First-principles data

gaseous CrOBr2, name: dibromooxochromium by binary-encounter-Bethe (BEB) theory on Hartree-Fock orbitals with an ωB97M-V threshold (remark: not checked against measurements; its ionization threshold is unsure; Hartree-Fock's electronic state may differ from DFT's) → rate coefficient for ionization by electron impact (Maxwell–Boltzmann distribution, k_BT_e = 2 eV) 2.9e-16 m³/s, rate coefficient for ionization by electron impact (Maxwell–Boltzmann distribution, k_BT_e = 3 eV) 2.6e-15 m³/s, rate coefficient for ionization by electron impact (Maxwell–Boltzmann distribution, k_BT_e = 5 eV) 1.7e-14 m³/s, rate coefficient for ionization by electron impact (Maxwell–Boltzmann distribution, k_BT_e = 10 eV) 8.6e-14 m³/s
gaseous AlH2(OMe), name: dihydrido(methoxo)aluminium by binary-encounter-Bethe (BEB) theory on Hartree-Fock orbitals with an ωB97M-V threshold (remark: not checked against measurements) → rate coefficient for ionization by electron impact (Maxwell–Boltzmann distribution, k_BT_e = 2 eV) 1.6e-16 m³/s, rate coefficient for ionization by electron impact (Maxwell–Boltzmann distribution, k_BT_e = 3 eV) 1.4e-15 m³/s, rate coefficient for ionization by electron impact (Maxwell–Boltzmann distribution, k_BT_e = 5 eV) 1e-14 m³/s, rate coefficient for ionization by electron impact (Maxwell–Boltzmann distribution, k_BT_e = 10 eV) 5.4e-14 m³/s